DFT results

zinc-blende AlAs [F-43m], Sb on Al's site, neutral / r2SCAN / displacement of Sb from the lattice site 0.00 Å
zinc blende SiC, Sb$_\text{Si}$, q = +1 / r2SCAN / displacement of Sb from the lattice site 0.00 Å